DFT results

r2SCAN+rVV10 gives NiSnSb2S6 in R3 a largest atomic magnetic moment of 1.32 μ_B, a volume magnetization μ<sub>0M</sub> of 0.00 T and an energy of the lowest non-ferromagnetic order relative to the ferromagnetic state of -36 meV per magnetic atom.
r²SCAN gives the niobium silicide Nb<sub>4</sub>Si in P4bm, #100 a formation energy of -0.31 eV/atom.